Computed values

PPtRu (space group F-43m, no. 216) by GGA-PBEsol => lowest optical phonon frequency at Γ (imaginary shown as negative) 216.4 cm⁻¹
AgMg2Y3 (space group P4/mmm, no. 123) by GGA-PBEsol => lowest optical phonon frequency at Γ (imaginary shown as negative) 73.95 cm⁻¹
Al2Cu3Ti (space group P63/mmc, no. 194) by EAM (force field) (remark: doubtful: it relaxed to a cell whose proportions differ from the given one's by over 8%) => lowest optical phonon frequency at Γ (imaginary shown as negative) -71.68 cm⁻¹
O6PdPtSr (space group P312, no. 149) by SevenNet-0 (machine-learned potential) => lowest optical phonon frequency at Γ (imaginary shown as negative) 106.4 cm⁻¹
Sr6ZnBi2 (space group P-62m) by r²SCAN => lowest optical phonon frequency at Γ (imaginary shown as negative) 44.27 cm⁻¹
Hf2N4NbV (space group Cm, no. 8) by PET-OMat-S (machine-learned potential) => lowest optical phonon frequency at Γ (imaginary shown as negative) 120.3 cm⁻¹
LaScZn2 (space group P4/mmm) by GGA-PBEsol => lowest optical phonon frequency at Γ (imaginary shown as negative) 91.23 cm⁻¹
PdZrSb2 (space group P4/nmm) by PET-OMAD-S (machine-learned potential) => lowest optical phonon frequency at Γ (imaginary shown as negative) 55.97 cm⁻¹
BaPPd (space group I41md, no. 109) by GGA-PBEsol => lowest optical phonon frequency at Γ (imaginary shown as negative) 83.62 cm⁻¹
Mo2RuTe4 (space group P-1, no. 2) by PET-OMAD-S (machine-learned potential) => lowest optical phonon frequency at Γ (imaginary shown as negative) 60.66 cm⁻¹
Br6Ge2Pb (space group C2/m, no. 12) by rVV10 => lowest optical phonon frequency at Γ (imaginary shown as negative) 15.44 cm⁻¹
HfS3SeSn (space group Imm2, no. 44) by GGA-PBEsol => lowest optical phonon frequency at Γ (imaginary shown as negative) 23.27 cm⁻¹
AlCuGa2Sr (space group I-4m2, no. 119) by MACE-MPA-0 (machine-learned potential) => lowest optical phonon frequency at Γ (imaginary shown as negative) 54.13 cm⁻¹
CoFeMnNi (space group P3m1, no. 156) by MEAM (force field) => lowest optical phonon frequency at Γ (imaginary shown as negative) 92.63 cm⁻¹
GaIn2La3 (space group P-3m1, no. 164) by PET-OMAD-S (machine-learned potential) => lowest optical phonon frequency at Γ (imaginary shown as negative) 37.66 cm⁻¹
Y2SnN (space group R-3m) by MACE-MPA-0 (machine-learned potential) => lowest optical phonon frequency at Γ (imaginary shown as negative) 67.79 cm⁻¹
AsCuGeS (space group R3m, no. 160) by SevenNet-0 (machine-learned potential) => lowest optical phonon frequency at Γ (imaginary shown as negative) 55.43 cm⁻¹
CrKSeTe (space group R3m, no. 160) by SevenNet-0 (machine-learned potential) => lowest optical phonon frequency at Γ (imaginary shown as negative) 82.50 cm⁻¹
Hf2O6Ti (space group P42/mnm, no. 136) by GGA-PBEsol => lowest optical phonon frequency at Γ (imaginary shown as negative) 63.38 cm⁻¹
FeCoNi3 (space group Cmcm) by MACE-MPA-0 (machine-learned potential) => lowest optical phonon frequency at Γ (imaginary shown as negative) 121.2 cm⁻¹
LiRuO3 (space group R3c) by MACE-MPA-0 (machine-learned potential) => lowest optical phonon frequency at Γ (imaginary shown as negative) 159.0 cm⁻¹
HfMoNiTi (space group P4mm, no. 99) by PET-OMat-S (machine-learned potential) => lowest optical phonon frequency at Γ (imaginary shown as negative) 95.28 cm⁻¹
ordered NaNbSe1.5S0.5 (space group P3m1, no. 156) by PET-OMAD-S (machine-learned potential) => lowest optical phonon frequency at Γ (imaginary shown as negative) 41.66 cm⁻¹
GaSn2Zr5 (space group I4/mcm, no. 140) by GGA-PBEsol => lowest optical phonon frequency at Γ (imaginary shown as negative) 75.26 cm⁻¹
Au2PdSn2 (space group C2/c, no. 15) by PET-OMat-S (machine-learned potential) => lowest optical phonon frequency at Γ (imaginary shown as negative) 27.41 cm⁻¹
Fe5GaAl4 (space group P4/mmm) by MACE-MPA-0 (machine-learned potential) => lowest optical phonon frequency at Γ (imaginary shown as negative) 97.25 cm⁻¹
HNbPo2 (space group R3m, no. 160) by rev-vdW-DF2 => lowest optical phonon frequency at Γ (imaginary shown as negative) 76.51 cm⁻¹
HfPd6Zn5 (space group Cmmm, no. 65) by PET-OMat-S (machine-learned potential) => lowest optical phonon frequency at Γ (imaginary shown as negative) 81.82 cm⁻¹
IrRu5 (space group P-62m, no. 189) by GGA-PBEsol => lowest optical phonon frequency at Γ (imaginary shown as negative) 165.0 cm⁻¹
Ag3Al3Co (space group R3m, no. 160) by EAM (force field) => lowest optical phonon frequency at Γ (imaginary shown as negative) 35.20 cm⁻¹
CrZn4 (space group I4/m, no. 87) by GGA-PBEsol => lowest optical phonon frequency at Γ (imaginary shown as negative) 105.8 cm⁻¹
HfNi6Si6 (space group P6/mmm, no. 191) by SevenNet-0 (machine-learned potential) => lowest optical phonon frequency at Γ (imaginary shown as negative) -61.82 cm⁻¹